Computed values

CsCeIO6 in No. 149 | r²SCAN+rVV10 | volume per atom: 20.0 A^3/atom